At the r²SCAN level, monoclinic HfNb₃C₂N₂ [Cm] shows a minimum atomic pair distance r_min of 2.197 Å.
At the r²SCAN level, monoclinic palladium silver oxide PdAgO₂ [C2/m] shows a minimum atomic pair distance r_min of 2.013 Å.
According to r²SCAN, monoclinic calcium platinum arsenide Ca₂PtAs₂ [C2/m] has a minimum atomic pair distance r_min of 2.460 Å.
At the GGA-PBEsol level, monoclinic intermetallic PdNi₃ [C2/m] shows a minimum atomic pair distance r_min of 2.457 Å.
At the HSE level, monoclinic HgZn₂SSe₂ [Cm] shows a minimum atomic pair distance r_min of 2.350 Å.
At the r²SCAN level, monoclinic barium oxide BaO₄ [C2/c] (remark: doubtful) shows a minimum atomic pair distance r_min of 1.298 Å.
At the r²SCAN level, arsenopyrite-type RhP2 [P21/c] shows a minimum atomic pair distance r_min of 2.215 Å.
According to r²SCAN, monoclinic iron silicide Fe₃Si₄ [C2/m] has a minimum atomic pair distance r_min of 2.337 Å.
At the r²SCAN level, Ta2Nb9 [C2/m] shows a minimum atomic pair distance r_min of 2.831 Å.
According to GGA-PBEsol, monoclinic dysprosium tantalum oxide DyTaO₄ [P2/c] (remark: not the ground state) has a minimum atomic pair distance r_min of 1.873 Å.
At the HSE level, monoclinic Sr₆SeTe₅ [C2/m] shows a minimum atomic pair distance r_min of 3.220 Å.
According to HSE, monoclinic indium gallium aluminum oxide InGaAl₂O₆ [C2/c] has a minimum atomic pair distance r_min of 1.758 Å.
At the r²SCAN level, In3GaNAs3 [Cm] shows a minimum atomic pair distance r_min of 1.984 Å.
According to r²SCAN, monoclinic barium tin copper selenide BaSnCuSe₃ [P2₁/m] has a minimum atomic pair distance r_min of 2.424 Å.
At the r²SCAN level, monoclinic intermetallic Sr₃NiAg [C2/m] shows a minimum atomic pair distance r_min of 2.248 Å.
According to r²SCAN, a (11-20)-oriented trigonal intermetallic FeCo₄Ni surface [P3m1] (7.4 Å film) has a minimum atomic pair distance r_min of 2.355 Å.